Compound; Space group; System; Functional; Result
MgCd2Se3; P21; +0.5% uniaxial strain along [010]; PET-OMAD-S (machine-learned potential); "E_strain 0.076 meV per atom; stress along the uniaxial loading direction (positive for tension) 0.182 GPa"
Pb2Pd; I4/mcm; -0.5% biaxial strain parallel to (001); PET-OMat-S (machine-learned potential); "E_strain 0.378 meV per atom; mean biaxial stress (tension positive) -0.510 GPa"
Cu7InO4; P2/m; uniaxial strain ∥ [001]: -1%; GGA-PBEsol; "E_strain 0.155 meV per atom; stress along the uniaxial loading direction (positive for tension) -0.391 GPa"
AlGaLa2O6; C2/m; +1% (001) biaxial strain, out-of-plane dimension fixed; DFT-LDA; "E_strain 2.962 meV per atom; mean biaxial stress (tension positive) 4.645 GPa"
Ni2CoSi6; Immm; uniaxial strain ∥ [100]: +3%; MACE-MPA-0 (machine-learned potential); "E_strain 6.192 meV per atom; stress along the uniaxial loading direction (positive for tension) 4.982 GPa"
Zn3Cd3Mg2O8; P3m1; +2.4% biaxial strain parallel to (11-20); SevenNet-0 (machine-learned potential); "E_strain 7.649 meV per atom; mean biaxial stress (tension positive) 3.746 GPa"
TiZrPb2O6; I4mm; +2% biaxial strain parallel to (001); PET-OMAD-S (machine-learned potential); "E_strain 7.324 meV per atom; mean biaxial stress (tension positive) 4.437 GPa"
In2BAlN4; I-4; -2% biaxial strain parallel to (001); GGA-PBEsol; "E_strain 7.468 meV per atom; mean biaxial stress (tension positive) -5.436 GPa"
InGaN2; P3m1; +2.4% uniaxial strain along [0001]; GFN1-xTB (tight binding); "E_strain 3.526 meV per atom; stress along the uniaxial loading direction (positive for tension) 3.191 GPa"
SnGeSb4Te8; Cm; -0.5% biaxial strain parallel to (100); PET-OMAD-S+D3(BJ) (machine-learned potential); "E_strain 0.205 meV per atom; mean biaxial stress (tension positive) -0.235 GPa"
H2CdO2; P-3m1; -0.5% biaxial strain parallel to (0001); MACE-MPA-0+D3(BJ) (machine-learned potential); "E_strain 0.226 meV per atom; mean biaxial stress (tension positive) -0.709 GPa"
MoS2; -; nanosheet, ΔL/L0 = +1.5% along the in-plane direction orthogonal to a shortest lattice vector, other dimensions clamped; GGA-PBE; "E_strain 2.411 meV per atom; uniaxial stress as force per unit width (positive for tension) 1.889 N/m"
CrYO3; R-3c; -1.5% (0001) biaxial strain, out-of-plane dimension fixed; PET-OMat-S (machine-learned potential); "E_strain 8.633 meV per atom; mean biaxial stress (tension positive) -7.675 GPa"
Co2Cu2AsSb; P4mm; [110] axis strained by +1.5%, remaining dimensions unchanged; SevenNet-l3i5 (machine-learned potential); "E_strain 1.362 meV per atom; stress along the uniaxial loading direction (positive for tension) 1.947 GPa"
8H-SiC; -; uniaxial strain ∥ [1-100]: -0.5%; GFN1-xTB (tight binding); "E_strain 0.310 meV per atom; stress along the uniaxial loading direction (positive for tension) -1.760 GPa"
CaF2-type CoSi2; -; uniaxial strain ∥ [110]: +1.5%; GFN1-xTB (tight binding); "E_strain 1.316 meV per atom; stress along the uniaxial loading direction (positive for tension) 2.094 GPa"